Calculated properties

According to DFT (PBEsol), NaTaO3 perovskite (Pnma phase, (110) film biaxially strained by -2%, pseudocubic setting with a ≤ b) (remark: the same calculation in PBEsol on the r2SCAN+rVV10 structure missed its lab check) has an optical dielectric constant ε_opt (E ∥ a) of 5.27, an ε∞ (E ∥ b) of 5.27 and an optical permittivity ε∞ along c of 5.24.

According to DFT (PBEsol), perovskite (BaTiO3)_8 containing 4 Ba-site La and 4 Ti-site Al (disorder modeled by one SQS, zero external stress, Cc space group, a ≤ b ≤ c in pseudocubic notation) (remark: the same calculation in PBEsol on the r2SCAN+rVV10 structure missed its lab check) has an optical dielectric constant ε_opt (E ∥ a) of 5.53, an ε∞ (E ∥ b) of 5.53 and an optical permittivity ε∞ along c of 5.52.

At the PBEsol on r2SCAN+rVV10 geometries level, RbNbO3 perovskite (stress-free, space group Amm2, pseudocubic axes a ≤ b ≤ c) (remark: this method missed its lab check; the perovskite cell is probably only metastable; one mode may be slightly unstable) shows an optical dielectric constant ε_opt (E ∥ a) of 5.87, an ε∞ (E ∥ b) of 4.96 and an optical permittivity ε∞ along c of 4.96.